- Mo(110), with half a layer of O in threefold hollows (2×1), surface Mo atom (bonded to 2 H, O and 10 Mo, and to B of the adsorbate; 1.1 Å below the adsorbate-free surface's top heavy atom) beside reacted B2H6 (split into B2H5 (on Mo and O) and H (on Mo)), coverage 0.89 per nm²: r2SCAN+rVV10 (remark: other products may be lower) shortest Mo–H bond length 1.88 Å, distance from Mo to its farthest bonded H neighbor 1.97 Å, d_Mo-O 2.27 Å, shortest Mo–Mo bond 2.60 Å, longest Mo-Mo bond distance 3.26 Å, Mo(surface)-B(adsorbate) bond distance 2.59 Å